First-principles data

OH/In0.5Ga0.5As(110), clean surface, coverage 0.69 per nm², intact / RPBE-D3//r2SCAN+rVV10 (remark: the same calculation in r2SCAN+rVV10 missed its lab check; the alloy is an ordered stand-in) / ΔE_ads (negative means binding) -2.45 eV
otherwise H-covered Si(001)-(2×1) with an in-plane strain of +3.0%, reaction Cl* + H* → HCl(g) (recombinative desorption) at neighbouring atoms of two dimers in one row (Si-Cl and Si-H), 2.51 nm² cell / RPBE//r2SCAN+rVV10 (remark: r2SCAN+rVV10 missed its lab check on barriers) / Ea 2.70 eV / reverse activation energy from the adsorbed products -0.12 eV / Ea,overall incl. desorption (largest energy increase from any state to a later one) 2.82 eV
C2H5 adlayer on the Al-terminated θ-CuAl2(001) surface, 1.46 nm² cell / r2SCAN+rVV10//rev-vdW-DF2 (remark: not checked against measurements; the surface itself rearranges) / average formation energy per adsorbate at a coverage of 10.3 nm⁻², relative to gas-phase CH4 and H2 1.91 eV
Ru(0001) with one hcp-bound O atom per four top-layer Ru atoms (2×2 periodicity), C atom (in C4H10Ga; bonded to 2 H, C and Ga; one of 2 alike) of reacted GaEt3 (split into C4H10Ga (on Ru) and C2H5 (on Ru)), coverage 0.99 per nm² / RPBE ΔSCF on r2SCAN+rVV10 geometries (remark: not checked against measurements; other products may be lower) / core-level C 1s binding-energy shift (relative to C bonded to 2 H, C and Ga in gaseous GaEt3, after adding the adsorbate-free surface's work function) -1.09 eV
gas-phase reaction MgCp(nPr) → MgCp + nPr / a collision-limit estimate on ωB97M-V//PBE0-D3(BJ) (remark: not checked against measurements) / upper limit of log10 k∞ (k∞ in s⁻¹) at 200 °C -10.1 / upper limit of log10 k∞ (k∞ in s⁻¹) at 300 °C -5.1 / upper limit of log10 k∞ (k∞ in s⁻¹) at 400 °C -1.6
extra H atom at an interstitial site near the amorphous HfO2/amorphous InGaZn4O7 interface, 5.8 Å into the amorphous InGaZn4O7 from interface 1, bonded to 1 O at charge +1, bonded to 1 In at charge -1, Fermi level at the VBM of amorphous InGaZn4O7, against H2 molecules / HISS (remark: one site in one model; not checked against measurements) / ΔEf, charge state +1 -3.20 eV / ΔEf, charge state -1 4.30 eV
Cu2O(100) slab with 5.6 bridge-bonded OH per nm² (native Cu oxide model), tetrakis(dimethylamido)hafnium adsorbed on a full inhibitor layer of aniline (bound by aniline + OH* → C6H6N* + H2O; 4.2 per nm²), less one molecule per cell,, 1.43 nm² cell / r2SCAN+rVV10 / shortest H···H distance between the molecule and an inhibitor 1.97 Å / height of the precursor Hf atom above the topmost heavy atom of the undisturbed layer 1.5 Å / net Bader charge of the adsorbed molecule 0.02 e
the reaction SiClI2* → SiClI* + I* on Si-terminated C54-TiSi2(111) / r2SCAN+rVV10//rev-vdW-DF2 (remark: the same calculation in rev-vdW-DF2 missed its lab check) / activation energy (Ea) relative to the adsorbed reactant state 0.10 eV
clean (111) surface of copper, intact adsorbed BuSH, coverage 1.14 per nm² / r2SCAN on r2SCAN+rVV10 geometries / work function after adsorption 3.76 eV
gaseous Ru(iPrCp)2, name: bis(isopropylcyclopentadienyl)ruthenium / B2GP-PLYP-D3(BJ)//ωB97X-D3(BJ) / VIE 7.20 eV
COS/CoSi2(111) adsorption system, bare substrate with Si-Co-Si trilayer termination, coverage 0.91 per nm², intact / r2SCAN+rVV10 (remark: not checked against measurements; at best metastable, as a reacted form is lower in r2SCAN+rVV10) / ΔE_ads (negative means binding) -1.34 eV
separation of Zn(NiPr2)⁺ into Zn⁺ and NiPr2 fragments in vacuum / ωB97M-V//ωB97X-D3(BJ) (remark: not checked against measurements; a ground state's spin is unsure; the ion is at best metastable) / ΔE of dissociation at 0 K 2.90 eV
corundum (Al2O3), Sb substitutional on Al (Sb_Al), net spin 1 μB at charge -1 and 0 μB at charge -2 / DD-r2SCAN (remark: such barriers missed their lab check, and real ones can be far lower) / classical barrier for electron capture at charge state -1 (configuration-coordinate diagram) 0.05 eV / Marcus barrier height for electron trapping at the defect with charge -1 0.03 eV
zincblende GeSi, Hf substitutional on Ge (Hf_Ge), ordered model, neutral, Hf relaxed off the site / PBEsol (partly with r2SCAN force constants) + T-matrix and Boltzmann transport (remark: the same calculation in r2SCAN missed its lab check; from a small supercell, whose images affect the defect strongly; the real, disordered material conducts heat much less well) / defect density required to reduce the lattice thermal conductivity by 10% at 300 K 7.6e+17 cm^-3 / defect density required to reduce the lattice thermal conductivity by 50% at 300 K 2e+19 cm^-3
HfZrO4 in Pc, interstitial Ag diffusion, an ordered alloy, path: the lowest for long-range travel along one line, charge +2 / r2SCAN (remark: a rival form or path lies close; the supercell may bias an open shell's anisotropy; not checked against measurements) / slope of migration energy vs. tensile biaxial strain in the (001) plane -92 meV/% / strain sensitivity of the diffusion (migration) barrier, ∂Em/∂ε, uniaxial stress along [100], tension positive -70 meV/%
SiCH2CHCH2(ads) → CH2CHCH2(ads) + Si(ads) on NiSi(111) (Ni/Si termination) / harmonic transition-state theory on optB88-vdW//rev-vdW-DF2 (remark: the same calculation in rev-vdW-DF2 missed its lab check on barriers; a pose that displaces a surface atom is lower) / log10(kf/s⁻¹) at 200 °C 12.0 / log10(kf/s⁻¹) at 300 °C 12.4 / log10(kf/s⁻¹) at 400 °C 12.7
single Ti adatom on a free-standing h-BN monolayer containing a divacancy / rev-vdW-DF2 on r2SCAN+rVV10 geometries (remark: the same calculation in r2SCAN+rVV10 missed its lab check) / binding energy at the global-minimum site with respect to the free atom, positive if bound 8.79 eV / saddle-point energy for passing through, measured from the free-atom limit -8.15 eV / most favourable site energy, adatom on the perfect sheet taken as zero -7.88 eV / energy of the penetration transition state referenced to the adatom on the pristine sheet -7.24 eV
P42/nmc tetragonal modification of HfO2, clamped to the polar phase's (001) plane at -2% biaxial strain, in its own lowest orientation / r2SCAN+rVV10 / ECN of Hf 6.6 / d_mean(Hf), bond length 2.132 Å / ECN of O 3.3 / d_mean(O), bond length 2.132 Å
adlayer of atomic N on Mo/N-terminated β-Mo2N(001), 1.08 nm² cell / rev-vdW-DF2 (remark: not checked against measurements) / average formation energy per adsorbate at a coverage of 16.7 nm⁻², relative to gas-phase N2 -0.28 eV
gas-phase reaction NCCHO → HCO + CN / r2SCAN+rVV10//PBE0-D3(BJ) (remark: not checked against measurements) / reaction enthalpy ΔrH at T = 298 K 426.0 kJ/mol
CoSi in P2_13, C interstitial defect (C_i), another low site, C next to 3 Co and 3 Si, 1.77 Å from the nearest ideal Si site / r2SCAN (remark: not checked against measurements) / energy above the r2SCAN ground-state configuration (C coordinated by 2 Si and 3 Co, ZPE not included) 0.08 eV
gas-phase formation of In(CH3)2Cl and BCl2CH3 from In(CH3)3 and BCl3 via ligand exchange / ωB97M-V//ωB97X-D3(BJ) (remark: not checked against measurements) / enthalpy change of the reaction at 298 K -103.3 kJ/mol / ΔGr at 1 bar and 100 °C -104.2 kJ/mol / ΔGr at 1 bar and 200 °C -104.3 kJ/mol / ΔGr at 1 bar and 300 °C -104.3 kJ/mol / ΔGr at 1 bar and 400 °C -104.3 kJ/mol
amorphous Si3N4 slab terminated by NH2 (4.3 nm⁻²) and NH (4.3 nm⁻²), surface N atom (bonded to 2 H and Si, and to Hf of the adsorbate; donating 2 H bonds to N; 0.8 Å below the adsorbate-free surface's top heavy atom) beside intact adsorbed Hf(NMe2)4, coverage 0.86 per nm² / r2SCAN+rVV10 (remark: one small patch, and a learned potential made the glass; the surface is metastable, as it has a lower form; a bond of the surface opens) / d_min(N–H) 1.02 Å / longest N-H bond distance 1.05 Å / N–Si bond length 1.76 Å / length of the N-Hf bond to the adsorbed species 2.33 Å / shortest H···acceptor distance for H-bonds donated to N 1.76 Å
Sn6 cluster adsorbed on monolayer MoS2, lowest form found, unreacted with the surface / PBEsol (remark: the same calculation in r2SCAN+rVV10 missed its lab check; the program warned about an electronic state) / average energy per atom needed to remove all atoms of the cluster from the surface to vacuum as free atoms 2.97 eV
Pbca-ZrO2 (antipolar orthorhombic polymorph), clamped to the polar phase's (111) plane at +2% biaxial strain, in its own lowest orientation / HSE06 on r2SCAN+rVV10 geometries (remark: not checked against measurements) / shift of the highest occupied level from its position in the polar Pca2_1 film, using anion alignment -0.07 eV / CBO with respect to the polar Pca21 film, aligned at the anions -0.26 eV
Al3Zr in I4/mmm, native Zr interstitial (Zr_i), in an open site, not as a dumbbell, lowest such form found, D023 structure / PBEsol + dilute-defect thermodynamics (remark: not checked against measurements) / effective formation energy at 300 °C in the stoichiometric crystal 3.94 eV / effective formation energy at 300 °C with 0.2 at.% excess Al 5.35 eV / effective formation energy at 300 °C with 0.2 at.% excess Zr 2.75 eV
InGaZnO4 in P2/m, Al–N defect pair (Al_Ga–N_O), Ga and Zn ordered in rows, charge +2, spin 1/2, on the O site with 2 Ga and 2 Zn at a mean 1.99 Å, about Cs symmetry, nucleus: O with 2 Ga at 1.87 to 2.17 Å and 2 Zn at 1.97 to 2.00 Å, 3.29 Å from the atom with the most spin, mean of 2 alike / DD-PBE0 on HSE06 geometries / isotropic ¹⁷O HFCC -3.13 MHz / ¹⁷O axial hyperfine parameter b with A∥ = a + 2b -2.32 MHz / e²qQ/h for ¹⁷O -2.57 MHz / net spin within the atom's Voronoi cell 0.012 electrons
dehydrated amorphous SiO2 with strained, exposed Si and a free OH density of 1.4 nm⁻², band of the symmetric Hf-Cl stretch of Cl bonded to Hf (one mode per cell) at the reacting site after the step O-H* + HfCl4 → O-HfCl3* + HCl, 1.5 nm² cell / r2SCAN+rVV10 (remark: not checked against measurements; one small patch, and a learned potential made the glass; the product may have lower forms) / surface-normal component of the infrared intensity per cell 0.1 km/mol
Rh(CH2CHCH2)(CH2CCH2) on MnP-type RhSi(011), Si-terminated, in the b < a < c axis setting / rev-vdW-DF2 / total net Bader charge summed over the adsorbate atoms -1.27 e / adsorbate-induced work function change, one adsorbate per 1.58 nm² -0.47 eV / wavenumber of the stiffest harmonic adsorbate mode 3124 1/cm
gas-phase dissociative ionization e⁻ + NiCl2(NCMe) → NiCl2⁺ + MeCN + 2 e⁻, NCMe: acetonitrile / r2SCAN-D4//ωB97X-D3(BJ) (remark: not checked against measurements; a ground state's spin is unsure) / thermochemical onset at 0 K 12.28 eV
gas-phase reaction InMe2(nBu) → InHMe2 + C4H8, C4H8: 1-butene / ωB97M-V//PBE0-D3(BJ) (remark: not checked against measurements) / reaction enthalpy ΔHr at T = 298 K 92.2 kJ/mol / reaction Gibbs energy, ΔrG, at T = 298 K and p = 1 bar 46 kJ/mol / reaction Gibbs energy, ΔrG, at T = 500 K and p = 1 bar 12 kJ/mol / reaction Gibbs energy, ΔrG, at T = 700 K and p = 1 bar -23 kJ/mol
polar orthorhombic (Pca21) Hf0.5Zr0.5O2 with Ge on 6.25% of the cation sites, (111) film at -2% biaxial strain, one quasi-random Hf15Zr15Ge2O64 cell, uniform polarization reversal with the polar and spacer layers swapping roles / r2SCAN (remark: the same calculation in r2SCAN+rVV10 missed its lab check; real films switch at far lower fields) / forward-switching intrinsic Ec, from the steepest gradient of the energy–polarization path 9.1 MV/cm / intrinsic coercive field from max. dE/dP along the path, backward switching 6.6 MV/cm